monoclinic Sn4GeSi7 (Cm), Va_Si^{0} center (site 2 of 7), 36-atom simulation cell by r²SCAN (remark: doubtful: a label or description may not fit the structure that was computed) → mean outward shift of the defect site's first shell of neighbours -0.484 Å
rhombohedral ZnY8Te4Se3 (R-3m), Te_Y^{0} center (next to 3 Se and 3 Te), 32-atom simulation cell by r²SCAN → mean outward shift of the defect site's first shell of neighbours 0.320 Å, largest shift of a host atom 0.654 Å